AlV8N9 (space group R-3m) / r2SCAN meta-GGA / shear modulus: 277.4 GPa / Young's modulus: 657 GPa
Mg4Si2O7F2 (space group Imm2) / r²SCAN+rVV10 / shear modulus: 24.8 GPa / Young's modulus: 65.2 GPa
scandium monosilicide (space group Cmcm) / r2SCAN meta-GGA / density: 3.11 g/cm³ / energy above competing phases: 212 meV/atom / cohesive energy: 5.00 eV/atom / states at Fermi level: 0.56 per eV per atom [measured: ScSi (CrB type, Cmcm): density 3.36 g/cm³]
Ta6ReCo6 (space group R-3m) / r2SCAN meta-GGA / formation energy: -0.18 eV per atom
Sr5GeP2 (space group I-4) / r2SCAN meta-GGA (remark: the magnetic order is undecided) / net magnetic moment: 0.03 μB per atom
LuZn11 (space group Pm-3m) / r2SCAN meta-GGA / net magnetic moment: 0.00 μB per atom
rubidium ferrite(110) slab (space group Pna21) / r²SCAN+U / surface energy: 0.66 J/m²
LiY (space group Pm-3m) / the RPA on formation and cohesion (on r²SCAN's orbitals) / formation energy by the RPA: 0.14 eV per atom / cohesive energy by the RPA: 2.71 eV per atom
Mn2Ni6GaGe (space group R-3m) / revTPSS / formation energy: -0.25 eV per atom
Y2PtSe4 (space group P21/c) / r²SCAN+rVV10 / formation energy: -1.50 eV per atom
BaZnPtTe3 (space group Pnma) / r2SCAN meta-GGA / volume: 31.3 Å³ per atom
BaOsO4 (space group I41/amd) / r²SCAN+U / gain of a spin spiral over the lowest collinear order: 2.0 meV per magnetic atom / twist of the spin spiral: 321 ° per nm / period of the spin spiral: 11 Å / angle from collinear of the spiral's nearest spins that turn: 64 °
BiSb2S5 (space group C2/m) / r²SCAN+rVV10 / volume: 25.1 Å³ per atom
CdZn2TeSe2 (space group Cc), (010) surface / r²SCAN+rVV10 / surface energy: 0.42 J/m²
Ba2CrRuO6 (space group P63mc) / r2SCAN meta-GGA / formation energy: -2.42 eV per atom
InVO3 (space group Cc) / r²SCAN+U / calculated least direct gap: 1.44 eV